First-principles data

| compound | symmetry | functional | result |
|---|---|---|---|
| KLiPbCl₄ | #11 | r²SCAN+rVV10 | effective mass of electrons along the crystallographic b axis 0.80 m₀; electron effective mass along a direction 3° from [001] 1.8 m₀; mn* at 3° to the bc-plane normal 4.2 m₀ |
| CaCr₂(PO₄)₂ | #2 | r²SCAN+U | electron effective mass at 7° from [11̄0] 18 m₀; electron effective mass at 26° from [111̄] 38 m₀ |
| NaLiZn₃O₄ | #8 | r2SCAN | effective mass of electrons along the crystallographic b axis 0.30 m₀; electron effective mass perpendicular to that direction 0.31 m₀ |
| BaGeAs₂ | #15 | r²SCAN+rVV10 | electron effective mass along a direction 2° from the reciprocal axis c* 1.8 m₀; electron effective mass perpendicular to that direction 0.30 m₀ |
| MgHfO3 | R3c | r2SCAN | me* in the ab plane 1.8 m₀; electron effective mass me* along the c direction 3.0 m₀ |
| CaFeZrNbO7 | C2/c | r²SCAN+U | electron mass 4° off the a-axis 10 m₀; effective mass of electrons along the crystallographic b axis 16 m₀ |
| KCuO | #139 | r2SCAN | me* in the ab plane 0.48 m₀; electron effective mass me* along the c direction 5.0 m₀ |
| Ba₃SiAs₄ | #62 | r²SCAN+rVV10 | effective mass of electrons along the crystallographic b axis 1.3 m₀; electron effective mass me* along the c direction 1.4 m₀; electron effective mass me* along the a direction 1.6 m₀ |
| NpCl₅ | #87 | r²SCAN+rVV10 | me* in the ab plane 24 m₀ |
| K6WP4 | P63mc | r²SCAN+rVV10 | me* in the ab plane 2.4 m₀; electron effective mass me* along the c direction 3.0 m₀ |
| Li₂MnF₆ | #164 | r²SCAN+U | me* in the ab plane 42 m₀; electron effective mass me* along the c direction 44 m₀ |
| LiP | #14 | r2SCAN | effective mass of electrons along the crystallographic b axis 0.39 m₀; mn* at 22° to the bc-plane normal 0.40 m₀; electron effective mass along [101̄] 1.6 m₀ |